First-principles data

## ordered Ba0.5Ca0.5Mn2As2 in Pm
GGA-PBEsol results
shortest bond length from Ca to its first coordination sphere: 3.016 Å
maximum distance from Ca to its first-shell neighbors: 3.218 Å

## CaNbO6V in Cm
r²SCAN results
shortest bond length from Ca to its first coordination sphere: 2.316 Å
maximum distance from Ca to its first-shell neighbors: 2.392 Å

## CaFO in C2/m
HSE results
shortest bond length from Ca to its first coordination sphere: 2.343 Å
maximum distance from Ca to its first-shell neighbors: 2.433 Å